DFT results

## W4Cu (I4/mmm, #139)
EAM (force field) results
remark: doubtful: it relaxed to a cell whose proportions differ from the given one's by over 8%
lowest zone-centre optic mode frequency (negative when imaginary): 104.0 1/cm

## niobium gallium carbide (R3m, #160)
HSE06 hybrid DFT results
calculated bandgap energy: 0.00 eV

## HfAgGe (P-6m2, #187)
rSCAN results
electronic density of states near the Fermi level (within about 0.2 eV): 0.528 states/eV per atom

## Hg4SSe3 (Pmmm, #47)
DFT (PBEsol) results
atomic volume: 22.2 Å^3/atom

## TiAl5 (C2/m, #12)
optB86b-vdW results
atomic volume: 16.3 Å^3/atom

## Ga3Al2P5 (Imm2, #44)
DFT-LDA results
calculated min. direct gap: 1.488 eV

## Ti3TaSn2 (P-3m1, #164)
HSE06 hybrid DFT results
elastic constant C33: 240.0 GPa
elastic constant C44: 58.78 GPa
ν (Hill average): 0.315
polycrystalline longitudinal sound velocity: 5.053 km/s
polycrystalline transverse sound velocity: 2.629 km/s
θD from the mean sound velocity: 334.5 K

## Zr3TaC2N2 (R-3m, #166), -3% isotropic strain within the (0001) plane
DFT (PBEsol) results
atomic volume: 11.3 Å^3/atom

## KAuS (Cmcm, #63)
evGW0@PBEsol results
calculated min. direct gap: 3.534 eV

## InGa2Al3As4Sb2 (Cm, #8)
r2SCAN meta-GGA results
atomic volume: 25.8 Å^3/atom

## Cu2ThSb2 (P-3m1, #164)
r²SCAN+D3(BJ)-ATM+SOC results
ΔEf: -0.45 eV/atom

## RbKMgH4 (I4mm), at 15 GPa
HSE06 hybrid DFT results
calculated min. direct gap: 4.937 eV

## CuInSi2O6 (R32, #155)
r2SCAN meta-GGA results
calculated bandgap energy: 0.00 eV

## InGa2P2As (I-4m2)
HSE12 results
calculated bandgap energy: 1.89 eV

## Zn3InGaO6 (R3m, #160)
r²SCAN+D3(BJ) results
atomic volume: 11.6 Å^3/atom

## AgSrCO3F (P-6m2)
r2SCAN meta-GGA results
electron band mass: 0.75 m0